Relaxed structures from a DFT study of interstitial O in amorphous Ga-Zn oxide (Ga:Zn = 2:1)

They can include metastable forms and reference structures, such as a clean host or a free molecule. Learned potentials proposed many of the starting structures, and made any amorphous part.

A periodic cell (Ga48O97Zn24, charge -1, net moment 1 μB), relaxed in r2SCAN:
169
Lattice="12.8389 0 0 0 12.8389 0 0 0 12.8389" pbc="T T T"
O 6.534 1.993 0.009
Zn 9.287 7.796 0.049
O 1.376 3.991 0.072
Zn 4.522 8.296 0.215
O 11.249 10.761 0.166
Ga 12.382 3.988 0.251
O 11.803 2.197 0.421
O 5.871 9.709 0.43
O 0.685 12.578 0.485
O 5.187 12.368 0.559
O 4.843 6.42 0.656
Ga 10.053 1.455 0.876
O 6.892 4.638 0.866
Zn 3.457 11.312 0.904
O 9.366 12.544 0.985
Zn 2.679 2.898 1.078
O 7.704 7.669 1.225
Ga 7.235 2.874 1.388
Ga 11.927 6.673 1.415
O 10.741 8.059 1.43
O 3.228 9.287 1.365
Ga 12.783 1.028 1.54
Ga 1.45 8.875 1.689
Ga 11.274 9.813 1.72
O 9.012 2.71 1.768
O 11.667 4.861 1.762
Ga 6.948 9.23 1.841
Ga 7.324 6.05 2.007
O 0.766 7.145 2.129
O 3.907 3.909 2.248
O 1.248 2.088 2.252
Ga 4.389 5.72 2.263
O 0.164 10.095 2.382
O 7.404 10.97 2.381
O 11.23 0.836 2.513
Zn 5.776 12.05 2.527
Ga 9.005 11.845 2.645
Zn 10.106 4.087 2.657
O 8.939 5.644 2.788
O 3.857 11.645 2.874
O 6.34 2.236 2.969
O 10.204 10.522 3.027
O 5.973 5.853 3.235
O 5.738 8.857 3.197
Zn 3.973 9.599 3.321
O 3.294 6.626 3.391
Ga 1.548 6.159 3.508
Ga 4.775 3.03 3.636
O 8.817 0.417 3.868
Ga 1.706 2.61 3.912
O 2.137 9.373 3.886
O 3.401 1.764 4.01
Ga 0.804 10.685 4.034
Ga 10.489 1.352 4.118
O 1.321 4.435 4.119
O 8.306 8.368 4.136
Ga 9.134 6.723 4.241
Ga 3.184 12.742 4.215
O 10.207 3.128 4.327
O 1.344 12.447 4.256
Ga 7.203 1.228 4.378
O 10.819 7.476 4.408
O 5.995 12.674 4.466
Zn 10.03 9.377 4.594
Ga 6.648 8.863 4.825
Zn 5.107 6.024 4.992
O 4.886 4.061 5.131
O 0.864 6.878 5.06
O 12.307 10.457 5.278
Zn 2.376 8.122 5.382
O 11.329 0.606 5.529
O 0.866 2.408 5.535
O 4.877 9.772 5.512
Zn 8.854 3.64 5.6
Ga 11.983 6.832 5.627
O 7.314 2.426 5.716
O 8.705 5.619 5.658
Zn 0.369 0.54 5.838
Ga 0.656 4.22 5.92
O 7.086 10.367 5.916
O 3.724 12.25 5.911
O 6.377 7.346 5.99
Ga 5.521 11.563 5.961
O 11.834 5.074 6.241
O 3.756 6.958 6.177
O 9.748 10.422 6.151
Zn 10.779 11.917 6.399
Zn 5.697 3.256 6.665
O 1.794 9.222 6.806
Ga 0.002 9.608 6.763
Ga 7.823 6.6 6.955
Zn 4.86 8.394 6.964
O 11.892 7.979 7.083
O 1.776 4.692 7.292
O 8.923 8.022 7.315
Zn 8.37 9.916 7.31
O 9.553 3.362 7.424
O 1.192 12.804 7.452
Ga 3.349 5.863 7.6
Ga 3.065 12.743 7.569
Ga 10.863 4.546 7.844
O 5.646 12.148 7.794
O 4.349 4.338 7.914
O 3.773 1.532 8.007
Ga 10.481 7.758 8.27
O 11.03 12.134 8.312
O 6.471 2.88 8.425
O 7.44 5.594 8.398
Zn 2.905 3.129 8.509
O 5.551 9.166 8.528
O 0.043 10.208 8.483
Zn 1.605 8.84 8.645
Ga 8.291 2.851 8.679
O 12.398 4.025 8.681
O 2.145 6.789 8.733
Zn 5.515 1.17 8.86
O 10.278 6.019 8.867
Ga 0.856 5.375 9.017
O 4.68 6.685 8.974
Ga 6.102 10.868 9.025
O 7.919 10.535 9.089
O 2.783 11.588 9.062
Zn 5.774 4.763 9.174
Ga 0.948 12.162 9.207
O 8.406 1.111 9.331
Ga 10.064 0.351 9.495
O 10.422 9.107 9.547
Ga 11.403 10.734 9.582
Zn 0.083 2.437 9.684
O 11.08 1.848 9.824
Ga 5.969 7.805 9.785
O 1.874 4.024 9.942
O 12.682 6.673 9.963
O 7.763 7.777 10.033
O 1.189 0.97 10.127
O 8.861 3.938 10.109
Ga 8.322 5.826 10.145
Ga 3.367 7.315 10.255
O 2.516 9.012 10.272
Ga 8.695 9.357 10.296
Ga 3.356 10.639 10.555
O 0.045 11.309 10.647
O 5.643 0.818 10.703
O 5.207 10.853 10.659
O 10.167 11.739 10.659
O 6.549 5.468 10.847
Ga 10.16 2.947 10.987
Ga 11.281 5.991 10.981
O 4.835 7.997 11.197
Zn 7.588 1.001 11.3
O 11.454 4.17 11.461
O 9.565 6.438 11.486
Ga 2.516 4.62 11.598
O 2.405 6.458 11.563
Zn 0.793 7.589 11.634
O 7.715 11.923 11.786
Zn 1.885 0.491 11.855
O 4.221 4.054 11.866
O 9.319 1.728 12.017
O 2.61 11.431 12.021
O 8.917 9.552 12.095
Ga 6.149 11.208 12.259
Ga 9.474 11.367 12.334
Ga 4.967 1.196 12.361
Ga 5.612 5.113 12.367
O 12.328 6.406 12.505
Ga 0.214 10.969 12.455
O 3.239 1.486 12.779
O 0.733 9.174 12.786

A periodic cell (Ga48O96Zn24), relaxed in r2SCAN:
168
Lattice="12.8389 0 0 0 12.8389 0 0 0 12.8389" pbc="T T T"
O 1.435 3.971 0.066
Zn 9.291 7.82 0.059
Zn 4.552 8.278 0.247
O 11.277 10.773 0.176
Ga 12.437 3.978 0.255
O 11.842 2.192 0.428
O 0.735 12.57 0.477
O 5.848 9.731 0.561
O 5.221 12.401 0.593
O 4.835 6.39 0.654
O 6.938 4.66 0.844
Ga 10.083 1.452 0.897
Zn 3.472 11.385 0.901
O 9.379 12.546 1.012
Zn 2.689 2.857 1.095
O 7.696 7.705 1.266
O 3.198 9.273 1.321
Ga 7.272 2.891 1.376
Ga 11.962 6.655 1.415
O 10.777 8.043 1.417
Ga 12.819 1.011 1.531
Ga 1.427 8.828 1.578
Ga 11.306 9.798 1.715
O 9.041 2.718 1.784
O 11.717 4.847 1.766
Ga 7.378 6.05 2.009
Ga 6.956 9.243 1.961
O 0.81 7.12 2.132
O 3.947 3.847 2.249
O 1.301 2.032 2.273
Ga 4.429 5.655 2.255
O 0.218 10.041 2.369
O 11.276 0.824 2.514
O 7.431 10.981 2.46
Zn 5.82 12.077 2.557
Zn 10.154 4.084 2.662
Ga 9.056 11.842 2.682
O 9.007 5.667 2.771
O 3.913 11.638 2.88
O 6.374 2.234 2.96
O 10.251 10.513 3.016
O 6.013 5.862 3.224
Zn 3.925 9.563 3.157
O 3.353 6.554 3.418
O 5.705 8.942 3.373
Ga 1.59 6.133 3.518
Ga 4.787 2.966 3.652
O 8.882 0.448 3.868
Ga 1.731 2.563 3.936
O 2.227 9.381 3.987
Ga 0.825 10.608 4.044
Ga 10.567 1.349 4.129
O 3.425 1.694 4.077
O 1.344 4.401 4.115
O 8.362 8.388 4.103
Ga 9.232 6.756 4.214
O 10.288 3.127 4.332
O 1.377 12.364 4.317
Ga 3.204 12.66 4.259
Ga 7.308 1.308 4.358
O 10.891 7.53 4.422
O 6.109 12.742 4.523
Zn 10.198 9.455 4.662
Zn 5.082 5.987 4.948
Ga 6.762 8.746 4.87
O 4.888 4.031 5.127
O 0.919 6.852 5.078
O 12.273 10.312 5.223
Zn 2.41 8.1 5.433
O 11.346 0.553 5.546
O 0.836 2.371 5.527
Zn 8.945 3.658 5.605
O 8.815 5.64 5.632
Ga 12.035 6.851 5.648
O 7.373 2.485 5.716
Zn 0.368 0.493 5.87
Ga 0.625 4.185 5.893
O 3.836 12.047 5.924
O 6.423 7.256 6.003
O 9.452 10.612 5.972
O 6.474 10.1 6.082
Ga 5.701 11.777 6.055
O 11.843 5.09 6.243
O 3.818 6.961 6.203
Zn 10.585 11.964 6.452
Zn 5.734 3.27 6.665
O 1.813 9.233 6.818
Ga 0.025 9.63 6.775
Ga 7.937 6.564 6.954
O 11.921 7.998 7.105
Zn 8.247 9.933 7.228
O 1.746 4.663 7.262
Zn 5.081 8.012 7.291
O 8.944 8.072 7.258
O 9.584 3.382 7.445
O 1.284 12.751 7.422
Ga 3.278 5.77 7.519
Ga 3.144 12.68 7.567
O 3.841 1.494 7.947
O 4.344 4.331 7.931
Ga 10.887 4.575 7.859
O 5.764 12.222 7.876
Ga 10.484 7.8 8.261
O 11.018 12.158 8.318
O 6.496 2.925 8.435
O 7.497 5.589 8.393
O 0.086 10.273 8.478
Zn 2.962 3.051 8.561
Zn 1.672 8.879 8.644
Ga 8.319 2.883 8.697
O 12.405 4.025 8.699
O 2.207 6.747 8.719
O 5.577 9.157 8.669
O 10.262 6.057 8.847
Zn 5.572 1.21 8.887
Ga 0.882 5.348 9.026
O 4.791 6.719 8.955
O 7.96 10.564 9.053
Ga 6.142 10.868 9.086
O 2.85 11.547 9.068
Zn 5.805 4.802 9.16
Ga 1.008 12.134 9.185
O 8.417 1.142 9.352
Ga 10.067 0.364 9.523
O 10.474 9.141 9.535
Ga 11.431 10.773 9.581
Zn 0.099 2.416 9.678
O 11.101 1.846 9.855
O 1.904 3.981 9.93
Ga 6.076 7.746 9.945
O 12.709 6.652 9.957
O 7.88 7.809 10.007
O 1.253 0.964 10.074
O 8.885 3.957 10.14
Ga 8.418 5.854 10.126
Ga 3.42 7.293 10.223
O 2.548 8.983 10.279
Ga 8.757 9.423 10.279
Ga 3.409 10.605 10.578
O 0.067 11.349 10.643
O 5.668 0.816 10.713
O 5.25 10.851 10.724
O 10.171 11.737 10.672
O 6.585 5.627 10.829
Ga 10.186 2.954 11.014
Ga 11.335 5.994 11.029
O 4.841 7.992 11.241
Zn 7.612 1 11.319
O 11.489 4.169 11.479
O 2.449 6.424 11.519
O 9.618 6.444 11.516
Ga 2.574 4.588 11.581
Zn 0.845 7.569 11.576
Zn 1.913 0.484 11.82
O 4.31 4.067 11.756
O 7.729 11.919 11.817
O 9.346 1.728 12.04
O 2.638 11.42 12.019
O 8.934 9.565 12.093
Ga 5.66 5.139 12.341
Ga 6.179 11.199 12.332
Ga 4.997 1.213 12.361
Ga 0.228 10.978 12.439
Ga 9.496 11.374 12.361
O 12.415 6.387 12.517
O 3.261 1.49 12.748
O 0.721 9.161 12.714
O 6.559 2.024 12.836

A periodic cell (Ga48O97Zn24, charge -1, net moment 1 μB), relaxed in HSE06:
169
Lattice="12.8389 0 0 0 12.8389 0 0 0 12.8389" pbc="T T T"
O 6.511 1.999 0.025
O 1.371 4.001 0.061
Zn 9.287 7.808 0.062
Zn 4.528 8.283 0.198
O 11.234 10.74 0.183
Ga 12.38 3.99 0.255
O 11.794 2.203 0.423
O 5.859 9.711 0.444
O 0.658 12.569 0.457
O 5.181 12.369 0.558
O 4.844 6.412 0.651
Ga 10.047 1.46 0.885
O 6.895 4.644 0.868
Zn 3.454 11.327 0.887
O 9.381 12.543 0.991
Zn 2.673 2.891 1.053
O 7.705 7.684 1.255
O 3.209 9.28 1.327
Ga 7.23 2.879 1.39
Ga 11.936 6.666 1.417
O 10.758 8.053 1.434
Ga 12.777 1.023 1.518
Ga 1.437 8.85 1.615
Ga 11.282 9.804 1.741
O 9.004 2.715 1.772
O 11.669 4.862 1.763
Ga 6.942 9.244 1.85
Ga 7.336 6.051 2.013
O 0.783 7.132 2.118
O 1.25 2.067 2.236
O 3.916 3.885 2.235
Ga 4.401 5.689 2.245
O 0.197 10.071 2.346
O 7.409 10.979 2.367
O 11.235 0.846 2.506
Zn 5.78 12.053 2.538
Ga 9.015 11.837 2.644
Zn 10.101 4.093 2.663
O 8.945 5.661 2.802
O 3.866 11.644 2.872
O 6.341 2.235 2.972
O 10.206 10.518 3.033
O 5.973 5.862 3.221
O 5.752 8.901 3.238
Zn 3.963 9.577 3.226
O 3.312 6.581 3.383
Ga 1.563 6.153 3.505
Ga 4.765 3.008 3.63
O 8.819 0.412 3.862
Ga 1.701 2.602 3.889
O 2.189 9.353 3.905
O 3.389 1.748 3.998
Ga 0.84 10.629 4.011
Ga 10.491 1.342 4.111
O 1.326 4.425 4.104
Ga 9.168 6.745 4.248
O 8.36 8.393 4.176
Ga 3.179 12.725 4.217
O 10.213 3.114 4.321
O 1.353 12.396 4.258
Ga 7.219 1.239 4.372
O 10.853 7.467 4.423
O 6.012 12.689 4.483
Zn 10.141 9.424 4.662
Ga 6.697 8.836 4.83
Zn 5.072 6.018 4.964
O 4.893 4.046 5.112
O 0.879 6.847 5.06
O 12.312 10.321 5.168
Zn 2.354 8.121 5.413
O 11.31 0.576 5.52
O 0.848 2.396 5.499
Zn 8.886 3.643 5.612
Ga 12.005 6.818 5.641
O 4.913 9.802 5.648
O 7.336 2.433 5.706
O 8.723 5.625 5.652
Zn 0.353 0.522 5.802
Ga 0.661 4.204 5.903
O 7.026 10.353 5.907
O 3.734 12.277 5.921
O 6.384 7.327 5.975
Ga 5.534 11.622 5.995
O 11.85 5.061 6.247
O 3.756 6.961 6.178
O 9.872 10.371 6.285
Zn 10.677 11.991 6.497
Zn 5.718 3.26 6.648
Ga 12.773 9.613 6.737
O 1.731 9.232 6.797
Ga 7.832 6.585 6.947
Zn 4.911 8.328 7.02
O 11.895 7.954 7.1
O 1.781 4.664 7.278
O 8.9 8.008 7.339
Zn 8.372 9.909 7.303
O 9.558 3.377 7.448
O 1.172 12.819 7.432
Ga 3.331 5.855 7.584
Ga 3.03 12.765 7.564
O 5.696 12.166 7.813
O 4.354 4.354 7.902
Ga 10.876 4.555 7.856
O 3.765 1.528 8.022
Ga 10.47 7.765 8.265
O 6.477 2.886 8.414
O 7.443 5.604 8.402
O 12.837 10.253 8.442
O 11.05 12.215 8.378
Zn 2.909 3.144 8.485
Zn 1.566 8.871 8.627
O 5.589 9.166 8.555
Ga 8.291 2.863 8.694
O 12.406 4.028 8.689
O 2.133 6.778 8.713
Zn 5.515 1.175 8.865
O 10.288 6.024 8.868
O 4.676 6.716 8.947
Ga 0.86 5.367 9.027
Ga 6.122 10.868 9.034
O 2.756 11.597 9.041
O 7.932 10.536 9.1
Zn 5.78 4.775 9.155
Ga 0.908 12.151 9.176
O 8.408 1.133 9.358
O 10.421 9.113 9.546
Ga 10.061 0.385 9.566
Ga 11.376 10.752 9.579
Zn 0.058 2.425 9.684
Ga 5.972 7.801 9.803
O 11.056 1.889 9.869
O 1.888 4.03 9.938
O 12.681 6.657 9.971
O 1.15 0.947 10.107
O 8.838 3.955 10.127
O 7.76 7.775 10.055
Ga 8.313 5.837 10.155
Ga 3.358 7.33 10.22
O 2.528 9.026 10.218
Ga 8.698 9.349 10.294
Ga 3.35 10.655 10.527
O 0.035 11.279 10.631
O 5.639 0.831 10.71
O 5.201 10.866 10.653
O 10.165 11.751 10.69
O 6.53 5.485 10.842
Ga 10.13 2.979 11.02
Ga 11.274 5.996 10.988
O 4.816 8 11.185
Zn 7.573 1 11.32
O 11.427 4.188 11.489
O 2.41 6.464 11.532
O 9.562 6.45 11.488
Ga 2.516 4.629 11.591
Zn 0.783 7.569 11.609
Zn 1.874 0.471 11.827
O 7.702 11.922 11.816
O 4.212 4.06 11.888
O 9.302 1.746 12.039
O 2.62 11.432 12.001
O 8.91 9.552 12.091
Ga 6.133 11.207 12.261
Ga 9.46 11.358 12.348
Ga 4.957 1.193 12.361
Ga 5.612 5.109 12.365
Ga 0.174 10.961 12.439
O 12.323 6.409 12.507
O 0.727 9.17 12.736
O 3.227 1.477 12.753

A periodic cell (Ga48O97Zn24, charge -1, net moment 1 μB), relaxed in r2SCAN:
169
Lattice="12.8389 0 0 0 12.8389 0 0 0 12.8389" pbc="T T T"
O 3.171 1.374 0.087
O 1.396 3.999 0.134
Zn 9.25 7.813 0.077
Zn 4.496 8.232 0.214
O 11.241 10.751 0.172
Ga 12.399 3.966 0.323
O 0.627 12.617 0.434
O 11.796 2.203 0.469
O 5.853 9.672 0.476
O 5.377 12.54 0.621
O 4.806 6.322 0.659
Zn 3.478 12.262 0.849
O 6.885 4.564 0.936
Ga 10.045 1.42 0.964
O 9.317 12.509 0.998
Zn 2.601 2.88 1.196
Ga 7.115 2.723 1.324
O 7.647 7.68 1.271
O 3.175 8.995 1.336
Ga 11.93 6.64 1.426
O 10.752 8.033 1.398
Ga 1.408 8.761 1.498
Ga 12.768 1.011 1.554
Ga 11.316 9.779 1.714
O 8.902 2.652 1.76
O 11.596 4.843 1.765
Ga 6.886 9.27 1.942
Ga 7.334 6.029 2.044
O 0.752 7.091 2.165
O 1.235 2.011 2.324
O 3.902 3.826 2.288
Ga 4.378 5.638 2.296
O 0.237 9.977 2.349
O 11.216 0.8 2.503
O 7.361 11.004 2.454
O 6.087 1.908 2.644
Zn 5.878 12.501 2.556
Zn 10.016 4.033 2.663
Ga 9.008 11.77 2.668
O 8.966 5.662 2.793
O 3.881 11.81 2.787
Zn 3.933 9.765 2.95
O 10.25 10.478 3.022
O 5.968 5.87 3.251
O 5.652 8.937 3.34
Ga 1.537 6.108 3.543
O 3.302 6.48 3.477
Ga 4.799 2.813 3.611
O 8.899 0.361 3.852
Ga 1.69 2.535 3.993
O 2.371 9.439 4.023
Ga 10.537 1.305 4.137
O 3.349 1.65 4.13
O 1.247 4.371 4.115
O 8.337 8.366 4.149
Ga 0.867 10.494 4.054
Ga 9.203 6.749 4.246
O 10.204 3.077 4.334
O 1.316 12.291 4.328
Ga 3.146 12.606 4.28
O 10.871 7.49 4.447
O 6.049 12.693 4.62
Zn 10.389 9.469 4.687
Ga 6.694 8.682 4.83
Zn 5.041 5.865 4.979
Ga 7.584 0.755 5.105
O 4.862 3.91 5.079
O 0.91 6.89 5.082
O 12.362 10.016 5.194
Zn 2.495 8.074 5.38
O 11.281 0.419 5.513
O 0.671 2.327 5.5
Zn 8.81 3.596 5.594
O 8.76 5.587 5.633
O 7.251 2.434 5.677
Ga 12.046 6.863 5.672
Zn 0.288 0.398 5.857
Ga 0.496 4.132 5.87
O 3.774 11.934 5.929
O 6.385 7.21 6.024
O 6.5 10.038 6.064
Ga 5.648 11.672 6.109
O 11.746 5.086 6.212
O 3.807 6.84 6.213
O 9.736 10.397 6.222
Zn 10.117 12.209 6.568
O 8.202 12.559 6.554
Zn 5.406 2.977 6.675
O 1.834 9.168 6.798
Ga 7.894 6.52 6.949
Ga 0.073 9.55 6.872
O 1.568 4.747 7.195
O 11.912 7.964 7.165
Zn 8.172 9.952 7.173
Zn 5.106 7.921 7.346
O 8.853 8.037 7.298
O 1.332 0.062 7.399
Ga 3.183 5.616 7.437
O 9.542 3.358 7.454
Ga 3.181 12.801 7.504
O 3.992 1.595 7.6
Ga 10.859 4.564 7.83
O 5.647 12.218 7.933
O 4.272 4.264 8
Ga 10.426 7.849 8.229
O 4.723 9.539 8.223
Zn 2.771 9.676 8.273
O 12.806 10.583 8.334
O 6.487 2.915 8.411
O 7.549 5.534 8.431
O 10.83 12.3 8.351
Ga 8.282 2.918 8.729
O 12.359 4.023 8.715
Zn 5.689 1.145 8.809
O 10.246 6.075 8.813
O 2.352 6.571 8.777
Zn 5.828 4.776 9.025
Ga 0.926 5.293 9.003
O 4.988 6.801 8.979
O 7.617 10.275 9.034
Ga 5.843 10.735 9.05
Zn 3.323 2.788 9.082
O 2.808 11.592 9.053
Ga 0.935 12.143 9.09
O 8.245 1.195 9.518
O 10.373 9.211 9.484
Ga 11.345 10.864 9.511
Ga 9.922 0.414 9.609
Zn 0.029 2.397 9.599
O 11.015 1.869 9.873
O 1.214 0.99 10.003
O 1.929 3.933 10
Ga 8.652 5.853 10.014
O 12.763 6.584 9.97
Ga 3.408 7.402 10.1
O 7.882 7.682 10.1
O 8.893 3.967 10.182
O 2.521 9.083 10.164
O 4.494 1.634 10.259
Ga 8.651 9.383 10.27
Ga 6.154 7.261 10.357
O 12.833 11.4 10.618
Ga 3.308 10.674 10.725
O 5.135 11.028 10.744
O 10.065 11.733 10.675
O 6.448 5.476 10.913
Ga 10.194 2.981 11.076
Ga 11.437 5.999 11.107
O 4.825 8.122 11.185
Zn 7.659 1.003 11.493
O 11.509 4.171 11.524
O 9.703 6.445 11.523
O 2.556 6.493 11.527
Zn 0.895 7.627 11.459
Ga 2.464 4.673 11.626
Zn 1.761 0.545 11.765
O 7.648 11.939 11.757
Ga 4.665 2.004 12.011
O 9.373 1.728 12.088
O 4.165 3.907 12.051
O 8.86 9.552 12.079
O 2.545 11.518 12.115
Ga 0.193 10.986 12.404
Ga 6.103 11.242 12.4
Ga 9.441 11.341 12.361
O 6.444 2.195 12.485
Ga 5.616 5 12.475
O 12.513 6.412 12.555
O 0.706 9.172 12.645

A periodic cell (Ga48O97Zn24, charge -1, net moment 1 μB), relaxed in HSE06:
169
Lattice="12.8389 0 0 0 12.8389 0 0 0 12.8389" pbc="T T T"
O 3.177 1.374 0.078
O 1.385 3.994 0.124
Zn 9.254 7.812 0.075
Zn 4.504 8.227 0.222
O 11.235 10.728 0.185
Ga 12.393 3.948 0.325
O 0.615 12.6 0.431
O 11.795 2.189 0.467
O 5.87 9.659 0.482
O 5.391 12.508 0.632
O 4.798 6.314 0.664
Zn 3.493 12.27 0.844
O 6.875 4.563 0.937
Ga 10.042 1.412 0.962
O 9.33 12.498 0.999
Zn 2.589 2.874 1.186
Ga 7.109 2.727 1.331
O 7.648 7.668 1.27
O 3.168 8.978 1.343
Ga 11.939 6.631 1.419
O 10.764 8.021 1.395
Ga 1.404 8.754 1.486
Ga 12.765 0.998 1.551
O 8.899 2.65 1.744
Ga 11.321 9.762 1.726
O 11.596 4.839 1.752
Ga 7.33 6.024 2.047
Ga 6.893 9.251 1.953
O 0.756 7.084 2.158
O 1.227 2.004 2.322
O 3.897 3.818 2.279
Ga 4.376 5.624 2.294
O 0.244 9.957 2.358
O 11.214 0.806 2.499
O 7.383 10.983 2.451
Zn 5.88 12.431 2.556
O 6.112 1.932 2.677
Zn 10.007 4.034 2.654
Ga 9.023 11.756 2.668
O 8.955 5.657 2.802
O 3.878 11.802 2.79
Zn 3.921 9.748 2.955
O 10.261 10.471 3.024
O 5.96 5.864 3.243
O 5.653 8.949 3.346
Ga 1.537 6.111 3.539
O 3.301 6.459 3.477
Ga 4.795 2.82 3.607
O 8.9 0.352 3.847
Ga 1.695 2.545 3.981
Ga 10.533 1.306 4.131
O 3.347 1.651 4.112
O 1.244 4.376 4.104
O 8.306 8.349 4.12
O 2.383 9.448 4.058
Ga 0.877 10.489 4.057
Ga 9.195 6.756 4.244
O 10.187 3.071 4.321
O 1.328 12.284 4.324
Ga 3.151 12.61 4.274
O 10.857 7.491 4.463
O 6.051 12.681 4.614
Zn 10.405 9.483 4.713
Ga 6.692 8.696 4.836
Ga 7.547 0.818 5.018
Zn 5.019 5.874 4.968
O 4.844 3.916 5.07
O 0.898 6.887 5.069
O 12.384 10.025 5.206
Zn 2.471 8.07 5.406
O 11.299 0.456 5.507
O 0.706 2.345 5.501
O 7.243 2.465 5.65
Zn 8.818 3.611 5.597
O 8.753 5.6 5.632
Ga 12.04 6.862 5.671
Zn 0.308 0.419 5.837
Ga 0.517 4.145 5.867
O 3.78 11.963 5.933
O 6.385 7.226 6.027
O 6.513 10.061 6.056
Ga 5.646 11.68 6.116
O 11.76 5.084 6.212
O 3.803 6.84 6.222
O 9.693 10.435 6.183
O 8.202 12.653 6.522
Zn 10.194 12.195 6.567
Zn 5.405 2.997 6.667
O 1.822 9.149 6.833
Ga 7.888 6.524 6.946
Ga 0.072 9.549 6.883
O 1.575 4.766 7.195
O 11.911 7.963 7.161
Zn 8.195 9.931 7.171
O 8.852 8.026 7.313
O 1.324 0.071 7.401
Zn 5.105 7.918 7.352
O 9.543 3.371 7.462
Ga 3.189 5.625 7.454
Ga 3.162 12.819 7.497
O 3.992 1.595 7.605
Ga 10.872 4.562 7.825
O 5.685 12.223 7.931
O 4.282 4.274 8.001
Ga 10.431 7.852 8.223
O 4.739 9.558 8.199
Zn 2.794 9.691 8.27
O 12.783 10.611 8.319
O 6.501 2.917 8.393
O 7.547 5.549 8.433
O 10.805 12.305 8.377
Ga 8.289 2.92 8.734
O 12.369 4.02 8.709
Zn 5.681 1.155 8.8
O 10.252 6.075 8.794
O 2.358 6.566 8.794
Zn 5.84 4.767 9.031
Ga 0.932 5.289 9.006
O 4.982 6.811 8.982
O 7.622 10.259 9.035
Ga 5.858 10.738 9.041
O 2.807 11.605 9.045
Zn 3.336 2.807 9.079
Ga 0.929 12.139 9.087
O 8.245 1.204 9.527
O 10.372 9.214 9.478
Ga 11.335 10.869 9.517
Ga 9.917 0.422 9.636
Zn 0.008 2.383 9.593
O 10.994 1.887 9.874
O 1.18 0.972 10.011
O 1.936 3.94 10.002
Ga 8.674 5.863 9.992
O 12.76 6.569 9.97
Ga 3.412 7.407 10.11
O 7.875 7.669 10.114
O 8.887 3.977 10.182
O 2.552 9.095 10.157
O 4.505 1.661 10.257
Ga 8.651 9.361 10.264
Ga 6.151 7.24 10.36
O 12.836 11.369 10.614
Ga 3.319 10.688 10.715
O 5.148 11.019 10.737
O 10.085 11.751 10.7
O 6.418 5.461 10.915
Ga 10.177 2.991 11.081
Ga 11.444 5.991 11.113
O 4.832 8.105 11.193
Zn 7.658 0.999 11.512
O 11.493 4.17 11.54
O 2.552 6.493 11.527
O 9.715 6.453 11.502
Zn 0.89 7.62 11.457
Ga 2.456 4.677 11.627
Zn 1.759 0.523 11.765
O 7.651 11.933 11.77
Ga 4.658 2.025 12.006
O 9.373 1.73 12.089
O 4.154 3.912 12.062
O 8.868 9.547 12.065
O 2.571 11.527 12.107
Ga 0.165 10.975 12.402
Ga 6.11 11.223 12.399
Ga 9.439 11.33 12.364
O 6.429 2.18 12.506
Ga 5.606 5.001 12.481
O 12.515 6.415 12.551
O 0.709 9.175 12.641
